First-principles data

With r2SCAN meta-GGA, we obtain for Hf on Al's site next to O on N's site in wurtzite AlN (space group P63mc) (charge -2) a net atomic charge from Bader analysis for one N atom 3.8 Å from the center of the defect of -2.40 e and a net atomic charge from Bader analysis for one Al atom 4.7 Å from the center of the defect of 2.39 e.